Simulation summary

formula; space group; functional; DOS within ~0.2 eV of EF [states/eV per atom]
tungsten hemicarbide; P-31m, trigonal; PBEsol; 0.566